Simulation summary

HfO4Zr (space group Pc, No. 7), La(Hf)-La(Hf) associate, ordered alloy structure by PBE0 (remark: the host may rearrange around La_Hf–La_Hf(0); La_Hf–La_Hf can rearrange into a lower defect) -> Eb (La(Hf)[0] + La(Hf)[0] → (La(Hf)-La(Hf))[0], > 0 is attractive) 0.54 eV
As3Cd2Ge2P (space group C2, No. 5), (11-1) surface, terminated by As over Ge, from the bulk band edges by r2SCAN+rVV10 -> electron affinity χ 4.66 eV